Calculated properties

crystal; symmetry; system; method; result; experimental value
ordered CdTe0.25Se0.75; P-43m; -; PET-OMAD-S (machine-learned potential); "GH 14.14 GPa; Hill Young's modulus EH 38.58 GPa; elastic modulus C11 58.34 GPa; elastic modulus C12 42.05 GPa; elastic modulus C44 20.45 GPa; Poisson's ratio (Hill) 0.365"; -
AlN; P63/mmc; relaxed from the NiAs structure type; MEAM (force field); "GH 145.8 GPa; Hill Young's modulus EH 363.9 GPa; energy difference ΔE with respect to the zincblende phase 192.8 meV/atom; Poisson's ratio (Hill) 0.248; isotropic aggregate VP 10.70 km/s; polycrystalline transverse sound velocity 6.196 km/s"; "AlN (P63mc): shear modulus 131 GPa, Young's modulus 330 GPa (substrate ceramic), longitudinal speed of sound 10400 m/s (single crystal, thickness extensional mode), transverse speed of sound 6280 m/s (ceramic); AlN (hexagonal, P63mc): Poisson's ratio 0.25 (ceramic)"
B13Ge2; R-3m; -; PET-OMAD-S (machine-learned potential); "GH 88.10 GPa; Hill Young's modulus EH 218.0 GPa; elastic modulus C11 330.7 GPa; elastic modulus C12 142.8 GPa; elastic modulus C13 11.83 GPa; elastic modulus C33 283.3 GPa"; -
PbPtCo2O4; P2/m; -; PET-MAD-S 1.6 (machine-learned potential); "GH 80.26 GPa; Hill Young's modulus EH 211.9 GPa"; -